Computed values

[PBE] HgZn4Se4Te (Imm2, No. 44), under biaxial strain of -2.4% in the (001) plane: unit-cell parameter a = 4.088 angstrom, unit cell dimension b = 4.089 angstrom, c-axis length = 30.57 angstrom, crystal density = 5.885 g/cm³, mean nearest-neighbour (NN) spacing = 2.520 angstrom, shortest Te–X distance (X in the first shell) = 2.624 angstrom
[PBEsol] TaNbO4 (P21/c): unit-cell parameter a = 5.713 angstrom, unit cell dimension b = 4.927 angstrom, c-axis length = 5.712 angstrom, crystal density = 8.012 g/cm³, mean nearest-neighbour (NN) spacing = 2.011 angstrom, ∠(a, c) of the conventional cell = 119.4 deg
[PBEsol] PdNiAu2Sn4 (P-3m1, No. 164): unit-cell parameter a = 4.132 angstrom, c-axis length = 10.85 angstrom, crystal density = 10.71 g/cm³, mean nearest-neighbour (NN) spacing = 2.662 angstrom
[PBEsol] Sr2CaMoO6 (Fm-3m, No. 225): unit-cell parameter a = 8.208 angstrom, crystal density = 4.891 g/cm³, mean nearest-neighbour (NN) spacing = 2.134 angstrom
[PBEsol] YScGaN3 (P3m1, No. 156), under biaxial strain of -3.6% in the (0001) plane: unit-cell parameter a = 3.116 angstrom, c-axis length = 7.837 angstrom, crystal density = 6.188 g/cm³, mean nearest-neighbour (NN) spacing = 2.195 angstrom, shortest Y–X distance (X in the first shell) = 2.312 angstrom, first-shell Y bond distance (max.) = 2.319 angstrom
[PBEsol] NbP (P-6m2, No. 187), under biaxial strain of -0.75% in the (0001) plane: unit-cell parameter a = 3.266 angstrom, c-axis length = 3.339 angstrom, crystal density = 6.668 g/cm³, mean nearest-neighbour (NN) spacing = 2.519 angstrom, shortest P–X distance (X in the first shell) = 2.519 angstrom, first-shell P bond distance (max.) = 2.519 angstrom; vs measured: unstrained NbP (tetragonal, I41md): density = 6.5 g/cm³ (298 K)
[PBE] Cr2HF (P-4m2, No. 115) (remark: not the ground state): unit-cell parameter a = 2.848 angstrom, c-axis length = 5.255 angstrom, crystal density = 4.830 g/cm³, mean nearest-neighbour (NN) spacing = 1.841 angstrom, shortest Cr–X distance (X in the first shell) = 1.728 angstrom, first-shell Cr bond distance (max.) = 1.728 angstrom
[PBE] 6H-SiC, under biaxial strain of +1.6% in the (0001) plane: unit-cell parameter a = 3.149 angstrom, c-axis length = 15.16 angstrom, crystal density = 3.067 g/cm³, mean nearest-neighbour (NN) spacing = 1.906 angstrom, shortest C–X distance (X in the first shell) = 1.904 angstrom, first-shell C bond distance (max.) = 1.923 angstrom; vs measured: unstrained SiC (6H, P63mc): density = 3.21 g/cm³; unstrained SiC (hexagonal, P63mc): a = 3.086, c = 15.117 Å (300 K)
[PBEsol] tetragonal CsO2, under biaxial strain of -2.4% in the (001) plane: unit-cell parameter a = 4.219 angstrom, c-axis length = 7.174 angstrom, crystal density = 4.288 g/cm³, mean nearest-neighbour (NN) spacing = 1.865 angstrom, shortest Cs–X distance (X in the first shell) = 2.917 angstrom, first-shell Cs bond distance (max.) = 3.058 angstrom; vs measured: unstrained CsO2 (CaC2 type, I4/mmm): a = 6.29 Å (larger face-centred tetragonal cell); unstrained CsO2 (tetragonal, I4/mmm): density = 3.77 g/cm³ (298 K)
[PBE] Ba2Co4Ge5 (Cmcm): unit-cell parameter a = 10.92 angstrom, unit cell dimension b = 6.591 angstrom, c-axis length = 11.24 angstrom
[r2SCAN+D3(BJ)] 2H-NbSe2: unit-cell parameter a = 3.459 angstrom, c-axis length = 12.91 angstrom, crystal density = 6.228 g/cm³, mean nearest-neighbour (NN) spacing = 2.598 angstrom; vs measured: a = 3.44 Å (2H (C27)), density = 6.3 g/cm³
[PBE+D3(BJ)] W2MoReSe8 (P3m1, No. 156): unit-cell parameter a = 3.273 angstrom, c-axis length = 25.37 angstrom, crystal density = 9.042 g/cm³, mean nearest-neighbour (NN) spacing = 2.528 angstrom, shortest Se–X distance (X in the first shell) = 2.519 angstrom, first-shell Se bond distance (max.) = 2.534 angstrom
[PBE] SnSi4Ge5 (R3m, No. 160), under biaxial strain of -2% in the (0001) plane: unit-cell parameter a = 3.960 angstrom, c-axis length = 50.09 angstrom, crystal density = 4.352 g/cm³, mean nearest-neighbour (NN) spacing = 2.431 angstrom, shortest Sn–X distance (X in the first shell) = 2.554 angstrom, first-shell Sn bond distance (max.) = 2.670 angstrom
[LDA] TaVSi4 (P2, No. 3), under biaxial strain of +3% in the (001) plane: unit-cell parameter a = 4.748 angstrom, unit cell dimension b = 13.19 angstrom, c-axis length = 4.621 angstrom, crystal density = 6.891 g/cm³, mean nearest-neighbour (NN) spacing = 2.546 angstrom, shortest Si–X distance (X in the first shell) = 2.500 angstrom
[PBE] HfCo6Zn5Ga (P-6m2): unit-cell parameter a = 4.909 angstrom, c-axis length = 8.348 angstrom
[PBEsol] WN (P63mc, No. 186): unit-cell parameter a = 5.675 angstrom, c-axis length = 5.740 angstrom, crystal density = 16.42 g/cm³, mean nearest-neighbour (NN) spacing = 2.155 angstrom, shortest W–X distance (X in the first shell) = 2.148 angstrom, first-shell W bond distance (max.) = 2.213 angstrom; vs measured: WN (phase not stated): density = 15940 kg/m³
[r²SCAN] La2Au2GeIn (P3m1, No. 156), +2% strain applied along the [1-100] axis: unit-cell parameter a = 4.696 angstrom, c-axis length = 8.084 angstrom, crystal density = 9.385 g/cm³, mean nearest-neighbour (NN) spacing = 2.873 angstrom, shortest Au–X distance (X in the first shell) = 2.730 angstrom, first-shell Au bond distance (max.) = 2.780 angstrom
[PBE] Sc2Fe2Sn (P4/mbm): unit-cell parameter a = 7.028 angstrom, c-axis length = 3.631 angstrom
[r²SCAN] VZrGe2 (Cmmm, No. 65), at a pressure of 5 GPa: unit-cell parameter a = 3.675 angstrom, unit cell dimension b = 4.658 angstrom, c-axis length = 7.498 angstrom, crystal density = 7.438 g/cm³, mean nearest-neighbour (NN) spacing = 2.569 angstrom, mean distance between the vanadium site and the 4 closest atoms = 2.511 angstrom
[PBEsol] BiSb3SeTe5 (Imm2, No. 44), under biaxial strain of -0.75% in the (001) plane: unit-cell parameter a = 4.334 angstrom, unit cell dimension b = 6.200 angstrom, c-axis length = 22.32 angstrom, crystal density = 7.152 g/cm³, mean nearest-neighbour (NN) spacing = 3.055 angstrom, shortest Bi–X distance (X in the first shell) = 3.100 angstrom
[rVV10] Ge2SSe (Pmn21, No. 31): unit-cell parameter a = 3.834 angstrom, unit cell dimension b = 10.99 angstrom, c-axis length = 4.478 angstrom, crystal density = 4.511 g/cm³, mean nearest-neighbour (NN) spacing = 2.540 angstrom, shortest Ge–X distance (X in the first shell) = 2.475 angstrom
[PBE] Be5Fe2Al4 (C2/m, No. 12), under biaxial strain of +2.4% in the (001) plane: unit-cell parameter a = 7.716 angstrom, unit cell dimension b = 4.477 angstrom, c-axis length = 7.727 angstrom, crystal density = 3.401 g/cm³, mean nearest-neighbour (NN) spacing = 2.338 angstrom, shortest Al–X distance (X in the first shell) = 2.484 angstrom
[PBE] V3Ni5B2 (P4/mbm, No. 127): unit-cell parameter a = 8.155 angstrom, c-axis length = 3.167 angstrom
[PBEsol] LaSb2 (Cmcm, No. 63), under biaxial strain of -0.5% in the (001) plane: unit-cell parameter a = 4.449 angstrom, unit cell dimension b = 17.13 angstrom, c-axis length = 4.445 angstrom, crystal density = 7.500 g/cm³, mean nearest-neighbour (NN) spacing = 3.158 angstrom, shortest La–X distance (X in the first shell) = 3.221 angstrom